Calculated properties

r2SCAN+rVV10 with PBEsol's Born charges and ε∞ gives perovskite SrTiO3 with 1 Y for Ti and 1 Ta for Ti in 4 formula units (lowest arrangement found, stress-free, space group P1, pseudocubic axes a ≤ b ≤ c, single domain at 0 K and fixed strain) (remark: this method missed its lab check; the cell is polar, so this may be a frozen ferroelectric's response; omits the quantum motion that keeps real SrTiO3 non-polar) a Tr(ε_static)/3 of 50.4, a static dielectric tensor component εaa of 85.6, a b-axis static k value of 32.1 and a total (ionic + electronic) dielectric constant in the c direction of 33.5.
LDA predicts that perovskite CaTiO3 with 1 Al for Ti and 1 F for O in 8 formula units (lowest arrangement found, stress-free, space group P1, pseudocubic axes a ≤ b ≤ c, single domain at 0 K and fixed strain) (remark: the same calculation in r2SCAN+rVV10 missed its lab check; the cell is polar, so this may be a frozen ferroelectric's response; r2SCAN+rVV10 overestimates undoped CaTiO3's permittivity) has a Tr(ε_static)/3 of 107, a static dielectric tensor component εaa of 79.8, a b-axis static k value of 105 and a total (ionic + electronic) dielectric constant in the c direction of 136.
r2SCAN predicts that Hf0.5Zr0.5O2 (polar orthorhombic Pca2₁) doped with Ga on 6.25% of the cation sublattice and charge-balanced by vacancies on 1.56% of O sites ((001) thin film under -3% biaxial strain, one quasirandom Hf15Zr15Ga2O63 supercell) (remark: not checked against measurements) has a mean static dielectric constant at fixed strain of 23.0, an out-of-plane static dielectric constant at fixed strain of 27.6, a mean high-frequency relative permittivity of 4.84, a static relative permittivity εr along the long axis a at constant strain of 19.1, a static dielectric constant along b at fixed strain of 22.3 and a clamped static relative permittivity along the polar axis c of 27.6.
PBEsol predicts that tetragonal (P42/nmc) HfO2 with Nd on 6.25% of the cation sites and compensating vacancies on 1.56% of the O sites (clamped to the polar phase's (111) plane at 0% biaxial strain, in its own lowest orientation, one quasi-random Hf30Nd2O63 cell) (remark: the same calculation in r2SCAN+rVV10 missed its lab check; the tetragonal cell is distorted, and is tetragonal only on average) has a mean static dielectric constant at fixed strain of 35.7, a static permittivity normal to the film at fixed strain, with its fourfold axis at about 55° to the film's normal of 37.3, a lowest principal static dielectric constant at constant strain of 24.2, a middle eigenvalue of the static dielectric tensor at fixed strain of 33.5 and a largest eigenvalue of the static dielectric tensor at fixed strain of 49.5.
r2SCAN+rVV10 with PBEsol's Born charges and ε∞ gives perovskite-type SrHfO3 incorporating 1 Ga on the Hf sublattice and 1 H in the interstices per 8 formula units (lowest-energy configuration found, zero stress, space group P1, pseudocubic axes a ≤ b ≤ c, single-domain response at 0 K and constant strain) (remark: this method missed its lab check) a Tr(ε_static)/3 of 26.7, a static dielectric tensor component εaa of 25.1, a b-axis static k value of 26.0 and a total (ionic + electronic) dielectric constant in the c direction of 28.8.
PBEsol predicts that tetragonal (P42/nmc) ZrO2:Sc with Sc at a cation-site fraction of 6.25% and compensating V_O at an O-site fraction of 1.56% (epitaxially strained to the (111) plane of the polar phase at +2% biaxial strain, in its own lowest-energy orientation, single Zr30Sc2O63 SQS) (remark: the same calculation in r2SCAN+rVV10 missed its lab check; the tetragonal cell is distorted, and is tetragonal only on average) has a mean static dielectric constant at fixed strain of 34.5, a static permittivity normal to the film at fixed strain, with its fourfold axis at about 55° to the film's normal of 28.3, a lowest principal static dielectric constant at constant strain of 21.2, a middle eigenvalue of the static dielectric tensor at fixed strain of 34.1 and a largest eigenvalue of the static dielectric tensor at fixed strain of 48.2.
r2SCAN+rVV10 predicts that tetragonal (P42/nmc) HfO2:Er with Er at a cation-site fraction of 6.25% and compensating V_O at an O-site fraction of 1.56% (epitaxially strained to the (111) plane of the polar phase at +2% biaxial strain, in its own lowest-energy orientation, single Hf30Er2O63 SQS) (remark: this method missed its lab check; the tetragonal cell is distorted, and is tetragonal only on average) has a mean static dielectric constant at fixed strain of 27.4, a static permittivity normal to the film at fixed strain, with its fourfold axis at about 55° to the film's normal of 24.0, a lowest principal static dielectric constant at constant strain of 19.2, a middle eigenvalue of the static dielectric tensor at fixed strain of 28.2 and a largest eigenvalue of the static dielectric tensor at fixed strain of 35.0.
PBEsol predicts that tetragonal (P42/nmc) Hf0.5Zr0.5O2:Mg with Mg at a cation-site fraction of 3.12% and compensating V_O at an O-site fraction of 1.56% (epitaxially strained to the (111) plane of the polar phase at +1% biaxial strain, in its own lowest-energy orientation, single Zr16Hf15MgO63 SQS) (remark: the same calculation in r2SCAN+rVV10 missed its lab check; the tetragonal cell is distorted, and is tetragonal only on average) has a mean static dielectric constant at fixed strain of 37.1, a static permittivity normal to the film at fixed strain, with its fourfold axis at about 55° to the film's normal of 33.3, a lowest principal static dielectric constant at constant strain of 21.2, a middle eigenvalue of the static dielectric tensor at fixed strain of 41.5 and a largest eigenvalue of the static dielectric tensor at fixed strain of 48.5.
LDA predicts that indium-doped Hf0.5Zr0.5O2, monoclinic P21/c polymorph, 18.8% cation-site substitution, 4.69% of O sites vacant as compensation (0 GPa, Hf13Zr13In6O61 quasirandom supercell, single configuration) has a mean static dielectric constant at fixed strain of 17.1, a lowest principal static dielectric constant at constant strain of 14.8, a middle eigenvalue of the static dielectric tensor at fixed strain of 17.7 and a largest eigenvalue of the static dielectric tensor at fixed strain of 19.0.
PBEsol predicts that tetragonal (P42/nmc) HfO2 doped with Mo on 12.5% of the cation sites and charge-compensating vacancies on 6.25% of the cation sites (0 GPa, Hf26Mo4O64 quasirandom supercell, single configuration) (remark: the same calculation in r2SCAN+rVV10 missed its lab check; the tetragonal cell is distorted, and is tetragonal only on average) has a mean static dielectric constant at fixed strain of 34.9, a lowest principal static dielectric constant at constant strain of 21.8, a middle eigenvalue of the static dielectric tensor at fixed strain of 34.2 and a largest eigenvalue of the static dielectric tensor at fixed strain of 48.6.
LDA gives monoclinic (P21/c) ZrO2 with K on 6.25% of the cation sites and compensating vacancies on 4.69% of the O sites (stress-free, one quasi-random Zr30K2O61 cell) a mean static dielectric constant at fixed strain of 18.9, a lowest principal static dielectric constant at constant strain of 15.7, a middle eigenvalue of the static dielectric tensor at fixed strain of 20.1 and a largest eigenvalue of the static dielectric tensor at fixed strain of 20.9.
r2SCAN+rVV10 predicts that monoclinic (P21/c) HfO2 with Ce on 6.25% of the cation sites (clamped to the polar phase's (111) plane at -1% biaxial strain, in its own lowest orientation, one quasi-random Hf30Ce2O64 cell) (remark: not checked against measurements; the monoclinic phase is strongly distorted) has a mean static dielectric constant at fixed strain of 26.3, an εr,⊥ (static, clamped), long axis ~55° and twofold axis ~55° to the film's normal, normal within its acute angle of 23.4, a mean high-frequency relative permittivity of 4.70, a lowest principal static dielectric constant at constant strain of 16.2, a middle eigenvalue of the static dielectric tensor at fixed strain of 23.1 and a largest eigenvalue of the static dielectric tensor at fixed strain of 39.7.
LDA gives monoclinic P21/c Hf0.5Zr0.5O2 doped with 6.25% Sn on the cation sites (0 GPa, Hf15Zr15Sn2O64 quasirandom supercell, single configuration) a mean static dielectric constant at fixed strain of 18.3, a lowest principal static dielectric constant at constant strain of 15.0, a middle eigenvalue of the static dielectric tensor at fixed strain of 18.9 and a largest eigenvalue of the static dielectric tensor at fixed strain of 20.8.
LDA predicts that tetragonal (P42/nmc) ZrO2:Sr with Sr at a cation-site fraction of 6.25% and compensating V_O at an O-site fraction of 3.12% (epitaxially strained to the (111) plane of the polar phase at +2% biaxial strain, in its own lowest-energy orientation, single Zr30Sr2O62 SQS) (remark: the same calculation in r2SCAN+rVV10 missed its lab check; linear only in small fields) has a mean static dielectric constant at fixed strain of 44.9, a static permittivity normal to the film at fixed strain, with its fourfold axis at about 55° to the film's normal of 26.2, a lowest principal static dielectric constant at constant strain of 22.5, a middle eigenvalue of the static dielectric tensor at fixed strain of 38.2 and a largest eigenvalue of the static dielectric tensor at fixed strain of 74.1.
HSE06 predicts that ZrO2 (polar orthorhombic Pca2₁) doped with Lu on 12.5% of the cation sublattice and charge-balanced by vacancies on 3.12% of O sites (0 GPa, Zr28Lu4O62 quasirandom supercell, single configuration) (remark: the polar phase is strongly distorted) has a mean static dielectric constant at fixed strain of 28.1, a static relative permittivity εr along the long axis a at constant strain of 21.9, a static dielectric constant along b at fixed strain of 26.5 and a clamped static relative permittivity along the polar axis c of 35.9.
LDA predicts that the 8-formula-unit BaTiO3 perovskite supercell with 4 Sn substituted for Ti (one quasi-random cell, stress-free, space group Cc, pseudocubic axes a ≤ b ≤ c, single domain at 0 K and fixed strain) (remark: the same calculation in r2SCAN+rVV10 missed its lab check; the cell is polar, so this may be a frozen ferroelectric's response) has a Tr(ε_static)/3 of 31.0, a static dielectric tensor component εaa of 33.2, a b-axis static k value of 29.8 and a total (ionic + electronic) dielectric constant in the c direction of 29.8.
HSE06 predicts that tetragonal (P42/nmc) HfO2 with Zr on 75% of the cation sites, with the dopants filling adjacent cation planes in turn, normal to the polar phase's b axis (stress-free, Zr24Hf8O64 cell) (remark: the same calculation in r2SCAN+rVV10 missed its lab check) has a mean static dielectric constant at fixed strain of 57.1, a lowest principal static dielectric constant at constant strain of 18.1, a middle eigenvalue of the static dielectric tensor at fixed strain of 75.8 and a largest eigenvalue of the static dielectric tensor at fixed strain of 77.4.
r2SCAN+rVV10 predicts that tetragonal (P42/nmc) HfO2:Sc with Sc at a cation-site fraction of 12.5% and compensating V_O at an O-site fraction of 3.12% (epitaxially strained to the (111) plane of the polar phase at -2% biaxial strain, in its own lowest-energy orientation, single Hf28Sc4O62 SQS) (remark: this method missed its lab check; the tetragonal cell is distorted, and is tetragonal only on average) has a mean static dielectric constant at fixed strain of 28.6, a static permittivity normal to the film at fixed strain, with its fourfold axis at about 55° to the film's normal of 32.1, a lowest principal static dielectric constant at constant strain of 20.8, a middle eigenvalue of the static dielectric tensor at fixed strain of 28.2 and a largest eigenvalue of the static dielectric tensor at fixed strain of 36.9.
LDA predicts that Hf0.5Zr0.5O2 (polar orthorhombic Pca2₁) doped with Sc on 12.5% of the cation sublattice and charge-balanced by vacancies on 3.12% of O sites ((001) thin film under +2% biaxial strain, one quasirandom Hf14Zr14Sc4O62 supercell) (remark: not checked against measurements) has a mean static dielectric constant at fixed strain of 27.9, an out-of-plane static dielectric constant at fixed strain of 34.4, a mean high-frequency relative permittivity of 5.22, a static relative permittivity εr along the long axis a at constant strain of 21.3, a static dielectric constant along b at fixed strain of 27.9 and a clamped static relative permittivity along the polar axis c of 34.4.
r2SCAN+rVV10 predicts that indium-doped HfO2, monoclinic P21/c polymorph, 6.25% cation-site substitution, 1.56% of O sites vacant as compensation (epitaxially strained to the (111) plane of the polar phase at -2% biaxial strain, in its own lowest-energy orientation, single Hf30In2O63 SQS) (remark: not checked against measurements; the monoclinic phase is strongly distorted) has a mean static dielectric constant at fixed strain of 20.5, an εr,⊥ (static, clamped), long axis ~55° and twofold axis ~55° to the film's normal, normal within its acute angle of 19.9, a mean high-frequency relative permittivity of 4.54, a lowest principal static dielectric constant at constant strain of 14.7, a middle eigenvalue of the static dielectric tensor at fixed strain of 20.0 and a largest eigenvalue of the static dielectric tensor at fixed strain of 26.7.
LDA gives O-deficient, N-doped monoclinic Hf0.5Zr0.5O2 (P21/c), 3.12% of anion sites holding N and 1.56% of O sites empty for charge neutrality (epitaxially strained to the (001) plane of the polar phase at 0% biaxial strain, in its own lowest-energy orientation, single Hf16Zr16O61N2 SQS) (remark: not checked against measurements) a mean static dielectric constant at fixed strain of 18.4, an ε⊥ at constant strain (long axis ∥ film normal, twofold axis in the film plane) of 15.7, a mean high-frequency relative permittivity of 5.24, a lowest principal static dielectric constant at constant strain of 15.5, a middle eigenvalue of the static dielectric tensor at fixed strain of 19.5 and a largest eigenvalue of the static dielectric tensor at fixed strain of 20.1.
LDA gives scandium-doped Hf0.5Zr0.5O2, monoclinic P21/c polymorph, 6.25% cation-site substitution, 1.56% of O sites vacant as compensation (epitaxially strained to the (111) plane of the polar phase at +3% biaxial strain, in its own lowest-energy orientation, single Hf15Zr15Sc2O63 SQS) (remark: not checked against measurements) a mean static dielectric constant at fixed strain of 19.5, a strain-clamped static relative permittivity normal to the film, long axis at about 55° and twofold axis at about 55° to the normal, which lies in the obtuse angle of 19.3, a mean high-frequency relative permittivity of 5.23, a lowest principal static dielectric constant at constant strain of 16.3, a middle eigenvalue of the static dielectric tensor at fixed strain of 20.3 and a largest eigenvalue of the static dielectric tensor at fixed strain of 22.0.
PBEsol gives Hf0.5Zr0.5O2 in space group Pca2₁ (No. 29) ((011) thin film under -1% biaxial strain, one quasirandom Hf16Zr16O64 supercell) (remark: not checked against measurements) a mean static dielectric constant at fixed strain of 23.5, an out-of-plane static dielectric constant at fixed strain of 25.3, a mean high-frequency relative permittivity of 5.34, a static relative permittivity εr along the long axis a at constant strain of 20.5, a static dielectric constant along b at fixed strain of 26.2 and a clamped static relative permittivity along the polar axis c of 23.9.
r2SCAN predicts that t-phase HfO2 (P42/nmc) doped with 6.25% Al (cation-site basis) and 3.12% F (anion-site basis) (0 GPa, Hf30Al2O62F2 quasirandom supercell, single configuration) (remark: the same calculation in r2SCAN+rVV10 missed its lab check; the tetragonal cell is distorted, and is tetragonal only on average; the cell is held, and may deform if free; functionals disagree widely; the atoms moved further after the cell was relaxed, which leaves some stress) has a mean static dielectric constant at fixed strain of 60.5, a lowest principal static dielectric constant at constant strain of 18.4, a middle eigenvalue of the static dielectric tensor at fixed strain of 44.4 and a largest eigenvalue of the static dielectric tensor at fixed strain of 118.6.